First-principles data

When tetragonal In2AgLiSe4 in I-4, No. 82 is calculated with r²SCAN, the shear modulus is 14 GPa and the E-modulus is 38 GPa.
We ran HSE on monoclinic In2MgTe2Se2 in C2, No. 5 and found that its computed E_gap is 1.9 eV.
We ran r2SCAN, from the Fermi surface on hexagonal Ca3BaNa3 in P-6m2, No. 187 and found that its directionally averaged Drude plasma energy is 2.55 eV.
When Bi6TaO12 in R-3 is calculated with r2SCAN+rVV10, the transparency bandwidth above the lowest plasmon energy is 0.00 eV, the spectral bandwidth of optical hyperbolicity is 0.24 eV, the chroma C* is 4, the lightness in CIE L*a*b* colour space is 48, the a* is -2 and the b* color value (+ yellow, − blue) is -4.
We ran vdW-DF-cx on monoclinic LaCa2Na5N2 in Cm, No. 8 and found that its computed E_gap is 0.0 eV.
When trigonal VGaO4 in P3121, No. 152 is calculated with r2SCAN+U, the computed min. direct gap is 3.89 eV.
When tetragonal SnNb2ZrH6(105) in I4/mmm, No. 139 is calculated with r²SCAN, the workfunction is 4.0 eV.
When monoclinic GeO2 in C2/m, No. 12 is calculated with B3LYP, the static k value is 8. In the lab, GeO2 (phase not stated) shows a static permittivity of 7.44 (in the basal plane, 298 K, infrared).